Computed values

Bi2MgTe4 in R-3m, electrons by r2SCAN + SOC (remark: The undoped crystal's own electrons and holes change the coefficient by 10 μV/K or more up to 10¹⁸ per cm³ at 300 K, up to 10¹⁹ at 600 K and up to 10¹⁹ at 900 K, and the second set's often at heavier doping and lower temperature too. Those values hang on the gap, and on giving electrons and holes the same relaxation time. r2SCAN usually makes a gap too narrow. HSE06 gives these bands a gap of 0.16 eV) → thermoelectric power at 900 K and a carrier density of 1e+18 cm⁻³ -73 μV/K, thermoelectric power at 900 K and a carrier density of 1e+19 cm⁻³ -115 μV/K, thermoelectric power at 900 K and a carrier density of 1e+20 cm⁻³ -143 μV/K
Ba6Hf5S16 in I4/mmm, negative charge carriers (e⁻) by r2SCAN + SOC (remark: The undoped crystal's own electrons and holes change the coefficient by 10 μV/K or more up to 10¹⁸ per cm³ at 900 K, and the second set's often at heavier doping and lower temperature too. Those values hang on the gap, and on giving electrons and holes the same relaxation time. r2SCAN usually makes a gap too narrow. HSE06 gives these bands a gap of 1.32 eV) → thermoelectric power at 900 K and a carrier density of 1e+18 cm⁻³ -440 μV/K, thermoelectric power at 900 K and a carrier density of 1e+19 cm⁻³ -326 μV/K, thermoelectric power at 900 K and a carrier density of 1e+20 cm⁻³ -151 μV/K
AgCuGa2O4 in P-6m2 by HSE06 + SOC → number density of carriers of each sign without doping at 900 K 7e+15 per cm³
ScRuGa3 in Pm-3m by r2SCAN → plasma frequency 3.6 eV, rms electron speed at EF 0.57 ×10⁶ m/s, Fermi-level density of states g(EF) summed over spin 0.25 per eV per atom, dimensionless electron–phonon coupling (EPC) strength λ 0.31, electron–phonon transport coupling constant λtr 0.32, phonon energy at 50% of the integrated transport EPC strength λtr 15 meV